La2Pd3AgSn4 in P-4m2 by r2SCAN -> interband ε2 (0.5 eV) 42, interband ε2 (0.75 eV) 33, interband ε2 (1 eV) 20, interband ε2 (1.25 eV) 17, interband ε2 (1.5 eV) 15, interband ε2 (2 eV) 15